DFT results

The point defect Hf_{Ca} in Ca2In8Sn (Cmmm, #65) (1-in-6 replacement) was studied in r2SCAN meta-GGA, where its cell parameter a equals 6.505 Å, its lattice parameter b equals 6.494 Å, its unit-cell parameter c equals 13.78 Å, its average of the 12 shortest interatomic distances from the doping site equals 3.218 Å and its relative change in mean atomic volume equals -2.387 %.

Within r2SCAN meta-GGA, the point defect Se_{Sb} (8-fold site) in BaSnZnSb2 (Cc, #9) (1-in-12 replacement) is found to have a cell parameter a of 4.823 Å, a lattice parameter b of 17.57 Å, a unit-cell parameter c of 7.448 Å, an average of the 8 shortest interatomic distances from the doping site of 3.182 Å and a relative change in mean atomic volume of -0.684 %.

Within DFT (PBEsol), Cr substituting for V in D022 VAl3 (I4/mmm) (20% Cr) is found to have a cell parameter a of 3.737 Å, a unit-cell parameter c of 8.204 Å, an average of the 12 shortest interatomic distances from the doping site of 2.723 Å and a relative change in mean atomic volume of -0.682 %.

Within r2SCAN meta-GGA, the point defect Fe_{Mo} (site 2 of 2) in Mo3Ru5 (P-6m2, #187) (16.7% Fe substitution) is found to have a cell parameter a of 2.727 Å, a unit-cell parameter c of 17.34 Å, an average of the 12 shortest interatomic distances from the doping site of 2.619 Å and a relative change in mean atomic volume of -2.185 %.

Within r2SCAN meta-GGA, Ti3MoC4 (R-3m, #166) is found to have a cell parameter a of 3.057 Å and a unit-cell parameter c of 30.12 Å.

Pb2SeS (P4/mmm) (under +0.75% of biaxial strain in the (001) plane) was studied in DFT (PBEsol), where its cell parameter a equals 4.281 Å and its unit-cell parameter c equals 5.994 Å.

Within r2SCAN meta-GGA, the point defect B_{C} (next to 6 Ti) in Ti3TaAl2C2 (P3m1, #156) (12.5% B substitution) is found to have a cell parameter a of 3.065 Å, a unit-cell parameter c of 13.82 Å, an average of the 6 shortest interatomic distances from the doping site of 2.155 Å and a relative change in mean atomic volume of 0.931 %.

Mg2Cd2S3Se (Amm2, #38) was studied in DFT (PBEsol), where its cell parameter a equals 4.119 Å, its lattice parameter b equals 8.253 Å, its unit-cell parameter c equals 11.51 Å, its crystal density equals 3.808 g/cc, its ⟨d_NN⟩ equals 2.485 Å and its average bond length from Cd to its 4 closest atoms equals 2.553 Å.

The point defect Pt_{Si} in Si2CN4 (Aea2, #41) (12.5% Pt substitution) was studied in HSE06 hybrid DFT, where its cell parameter a equals 5.499 Å, its lattice parameter b equals 13.65 Å, its unit-cell parameter c equals 4.882 Å and its average of the 4 shortest interatomic distances from the doping site equals 2.005 Å.

The point defect Cl_{C} (site 4 of 4) in Ta7NbC4 (P3m1, #156) (1-in-16 replacement) was studied in r2SCAN meta-GGA, where its cell parameter a equals 3.128 Å, its unit-cell parameter c equals 19.84 Å, its average of the 6 shortest interatomic distances from the doping site equals 2.340 Å and its relative change in mean atomic volume equals 1.259 %.

The point defect Na_{Ti} in D019 Ti3In (8.33% Na substitution) was studied in r2SCAN meta-GGA, where its cell parameter a equals 5.945 Å, its unit-cell parameter c equals 4.803 Å, its average of the 12 shortest interatomic distances from the doping site equals 2.985 Å and its relative change in mean atomic volume equals 2.037 %.

Within r²SCAN+D3(BJ), the point defect I_{Te} in HfTiSe3Te (P3m1, #156) (1-in-4 replacement) is found to have a cell parameter a of 3.701 Å, a unit-cell parameter c of 12.53 Å, an average of the 3 shortest interatomic distances from the doping site of 2.919 Å and a relative change in mean atomic volume of 0.123 %.

The point defect Ta_{Nb} in Zr2Nb3Fe (R-3m, #166) (1-in-12 replacement) was studied in DFT (PBEsol), where its cell parameter a equals 5.521 Å, its unit-cell parameter c equals 12.31 Å, its average of the 12 shortest interatomic distances from the doping site equals 2.907 Å and its relative change in mean atomic volume equals 0.047 %.

Within r2SCAN meta-GGA, LuCuAl (P-62m) is found to have a cell parameter a of 7.002 Å, a unit-cell parameter c of 3.786 Å, a crystal density of 8.229 g/cc, a ⟨d_NN⟩ of 2.675 Å and a shortest interatomic contact of 2.535 Å.

The point defect Mo_{Cd} in cadmium silicon phosphide chalcopyrite (1-in-10 replacement) was studied in HSE06 hybrid DFT, where its cell parameter a equals 5.639 Å, its unit-cell parameter c equals 10.58 Å, its average of the 4 shortest interatomic distances from the doping site equals 2.374 Å and its relative change in mean atomic volume equals -1.000 %.

Within DFT (PBEsol), the point defect Sn_{Sb} (site 1 of 3) in Ca2TiPd3Sb4 (C222, #21) (1-in-12 replacement) is found to have a cell parameter a of 6.179 Å, a lattice parameter b of 6.232 Å, a unit-cell parameter c of 11.56 Å, an average of the 4 shortest interatomic distances from the doping site of 2.710 Å and a relative change in mean atomic volume of -0.366 %.

Sr2Ca2Bi2S (Fmmm, #69) was studied in HSE06 hybrid DFT, where its cell parameter a equals 5.232 Å, its unit-cell parameter c equals 17.43 Å, its crystal density equals 4.912 g/cc, its ⟨d_NN⟩ equals 2.955 Å and its nearest-neighbor distance averaged over Sr atoms equals 3.029 Å.

The point defect Pd_{Ir} in Ti2Ir2Au (P4/mbm, #127) (1-in-12 replacement) was studied in r2SCAN meta-GGA, where its cell parameter a equals 7.367 Å, its unit-cell parameter c equals 2.934 Å, its average of the 11 shortest interatomic distances from the doping site equals 2.761 Å and its relative change in mean atomic volume equals 0.199 %.

Within r2SCAN meta-GGA, the point defect Bi_{Sn} (site 1 of 3) in Sr2Cu3ZnSn4 (C222, #21) (1-in-12 replacement) is found to have a cell parameter a of 6.390 Å, a lattice parameter b of 6.407 Å, a unit-cell parameter c of 11.10 Å, an average of the 4 shortest interatomic distances from the doping site of 2.796 Å and a relative change in mean atomic volume of 1.229 %.

The point defect Zr_{Sc} in ScIn2AlN4 (Amm2, #38) (1-in-4 replacement) was studied in r2SCAN meta-GGA, where its cell parameter a equals 3.409 Å, its lattice parameter b equals 6.873 Å, its unit-cell parameter c equals 9.587 Å, its average of the 4 shortest interatomic distances from the doping site equals 2.070 Å and its relative change in mean atomic volume equals 1.164 %.

Y2NiF8 (C2/m, #12) was studied in HSE06 hybrid DFT, where its cell parameter a equals 9.430 Å, its lattice parameter b equals 7.050 Å and its unit-cell parameter c equals 4.594 Å.

Within r2SCAN meta-GGA, Si substituting for P (site 2 of 3) in Ga7NP3As3 (Cm) (1 in 9) is found to have a cell parameter a of 6.648 Å, a lattice parameter b of 3.840 Å, a unit-cell parameter c of 22.14 Å, an average of the 4 shortest interatomic distances from the doping site of 2.361 Å and a relative change in mean atomic volume of 0.394 %.

TaWMo3 (I4mm, #107) was studied in r2SCAN meta-GGA, where its cell parameter a equals 3.175 Å and its unit-cell parameter c equals 15.97 Å.

Within r2SCAN meta-GGA, Hf3Co2Au3 (P-62m, #189) is found to have a cell parameter a of 6.973 Å, a unit-cell parameter c of 3.187 Å, a crystal density of 15.39 g/cc, a ⟨d_NN⟩ of 2.669 Å and a shortest interatomic contact of 2.626 Å.